{"compound": "Cu3NbO4", "space_group": "I-42m", "method": "r2SCAN+U", "net magnetic moment μ [μ_B/atom]": 0.0}
{"compound": "tetragonal CsIr₂As₂", "space_group": "#139", "method": "r2SCAN meta-GGA", "volumetric mass density [g/cm^3]": 9.19, "signed distance to the hull of all other phases (positive above) [meV/atom]": -115, "energy of cohesion [eV/atom]": 4.70, "N(E_F) [per eV per atom]": 0.25}
{"compound": "rhombohedral TlBa₂NbO₆", "space_group": "#166", "method": "HSE06 hybrid DFT", "calculated minimum direct band gap [eV]": 4.06, "volumetric mass density [g/cm^3]": 7.09, "signed distance to the hull of all other phases (positive above) [meV/atom]": 95}
{"compound": "tetragonal FeAlN₂", "space_group": "#115", "method": "r2SCAN, Reuss's bound at 300 K", "B_R (300 K, r2SCAN) [GPa]": 187.6}
{"compound": "rhombohedral Na₂Sb₅O₁₂", "space_group": "#146", "method": "r2SCAN meta-GGA", "spectral width of the transparent region above the lowest plasmon frequency [eV]": 1.16, "width of the spectral range with hyperbolic behavior [eV]": 0.00, "metric chroma (C*)": 8, "lightness index L*": 39, "redness (a*)": 4, "b*": -7}
{"compound": "NaAg3Ti2Se6", "space_group": "Cm", "method": "r2SCAN+rVV10", "enthalpy of formation [eV/atom]": -0.8}
{"compound": "cubic La₃Cu₃Sb₄", "space_group": "#220", "method": "perturbation theory (r2SCAN)", "electronic dielectric constant supplied to AMSET": 21.7}
{"compound": "CaOs6Si4", "space_group": "P-6m2", "method": "r2SCAN meta-GGA", "net magnetic moment μ [μ_B/atom]": 0.0}
{"compound": "hexagonal Cu₃Co₂AlO₆", "space_group": "#193", "method": "r2SCAN+U", "bulk modulus B_0 [GPa]": 195}
{"compound": "K4ZnSeS2", "space_group": "P-1", "system": "(1-11) surface", "method": "r2SCAN meta-GGA", "surface formation energy [J/m^2]": 0.2}
{"compound": "ScPtBe", "space_group": "Cmcm", "method": "r2SCAN meta-GGA", "bulk modulus B_0 [GPa]": 142}
{"compound": "trigonal CaMg₂Si₄As₆", "space_group": "#149", "method": "DFT (PBEsol)", "net magnetic moment μ [μ_B/atom]": 0.0}
{"compound": "YIn11N12", "space_group": "Cm", "method": "r2SCAN meta-GGA", "electronic part of the relative permittivity at the r²SCAN level": 8.08}
{"compound": "rhombohedral PtSiS", "space_group": "#146", "system": "start: r²SCAN, carriers: electrons", "method": "G0W0 from r2SCAN, with spin-orbit coupling where it matters, at 300 K", "G0W0 electron density-of-states effective mass [m_0]": 1.39}
{"compound": "orthorhombic Ba₅In₂Se₈", "space_group": "#42", "system": "(110) surface", "method": "r2SCAN meta-GGA", "surface formation energy [J/m^2]": 0.3}
{"compound": "AlSi4C4N", "space_group": "Pmn21", "method": "HSE06 with spin-orbit coupling where it matters, over all directions", "CBM effective mass [m_0]": 0.34}